We ran RPBE//rev-vdW-DF2 on the reaction Al(CH3CH(CH2)CH3)2* + RhCl(PF3)2* → Al(CH3CH(CH2)CH3)2Cl* + Rh(PF3)2* on Al/Rh-terminated RhAl(110) (remark: this method puts whole depositions too far uphill; an adsorbate has partly split) and found that its ΔE_r (each adsorbed species calculated separately) is -0.77 eV.

We ran r2SCAN+rVV10 on one K atom adsorbed on free-standing monolayer h-BN perforated by a six-atom (one-ring) hole (remark: not checked against measurements; the saddle is unconfirmed; leaving the opening costs more) and found that its permeation barrier across the sheet, referenced to the landing site is 0.00 eV.

We ran PBEsol at r2SCAN's lattice on B on Si's site next to interstitial K in α-quartz SiO2 (space group P3221) (charge 0, C1 symmetry) (remark: the structure may be metastable in r2SCAN) and found that its ⟨d(B–O)⟩ over 2 O neighbors of the defect B is 1.437 Å.

We ran RPBE on r2SCAN+rVV10 geometries on one Mg atom on free-standing monolayer 1T-SnS2 with one S vacancy in the upper face (remark: the same calculation in r2SCAN+rVV10 missed its lab check; a lower state that displaces an atom of the sheet isn't counted) and found that its −ΔE_ads at the most stable site, relative to the free atom is 3.37 eV and its energy at the most stable site relative to an adatom on the pristine sheet is -1.63 eV.